α-cristobalite SiO2(101) with 4.9 single silanols per nm², band of the skeletal bend at CH bonded to two C and Hf (mixed with the bend of CH bonded to two C and Hf; skeletal bend at Hf bonded to five C and three O; the higher in wavenumber of 2 such; 2 modes per cell) at the reacting site before the step O-Hf(C5H5)(OH)2* + H2O → O-Hf(OH)3* + CpH (earlier: HfCp(NMe2)3 binds at O-H and loses NMe2 as HNMe2, then H2O replaces the grafted group's NMe2 with OH, releasing HNMe2 (twice)), 1.6 nm² cell
functional: GGA-PBEsol
remark: such values missed their lab check in r2SCAN+rVV10
harmonic vibrational frequency (intensity-weighted average): 829 cm⁻¹